Simulation summary

H$_{3}$PO$_{4}$-aided reaction of Si(OH)$_{3}$-N(SiH$_{3}$)$_{2}$ (SiN cluster model) with liquid water to break the Si-N bond, microsolvated by 3 extra waters, 1 mol/L etchant, associative route by PBE0-D3(BJ)/SMD//B3LYP-D4 (remark: this method missed its lab check; ωB97M-V's Si-N barriers are far below those from measured etch rates) => Gibbs energy of activation at 25 °C taken as the largest increase from the reactants or any preceding minimum 76.6 kJ/mol, log10(k$_{Eyring}$/s⁻¹) per bond at 25 °C with 1 mol/L etchant -0.6
a free-standing (110) film of 6 cation layers cut from tetragonal (P42/nmc) HfO2, indexed on a 3.6 × 3.6 × 5.2 Å cell, with 1 × (3 O replaced by 2 N) on each face per 26 Å² cell by r²SCAN+rVV10 (remark: not checked against measurements; it may have no barrier to the lower form; only metastable) => in-plane surface stress τ in the direction of the 5.04 Å cell vector (positive in tension) -0.55 N/m, surface stress component perpendicular to the 5.04 Å axis (positive in tension) 2.88 N/m, surface shear stress magnitude along the 5.04 Å cell vector 0.04 N/m
amorphous In-Zn-O with In:Zn = 1:5, Zn atom (bonded to 4 O; 3.89 Å from the defect) at an O vacancy (charge +2; the missing O was bonded to 4 Zn; nearest metals Zn at 2.0 Å, Zn at 2.4 Å, Zn at 2.4 Å, Zn at 2.5 Å and Zn at 3.2 Å) by r²SCAN (remark: not checked against measurements; a learned potential made the glass; includes a lasting rearrangement of the glass; without the cell's charged background, about 0.2 eV higher per unit of positive charge; with the core hole its sign may differ) => initial-state ΔBE(Zn 1s) vs. the Zn mean in the defect-free film 0.19 eV, ΔE$_{B}$(Zn 1s, initial state) with respect to the same site in the defect-free cell 0.30 eV
a-In–Ga–Zn–O with cation ratio In:Ga:Zn = 3:1:2, O atom (bonded to 2 In and 1 Ga at 1.90 to 2.09 Å), sample 6, generated by quenching, no defect introduced by LAK on r²SCAN geometries (remark: such values missed their lab check; a learned potential made the glass) => C_Q (e²qQ/h) of ¹⁷O 3.70 MHz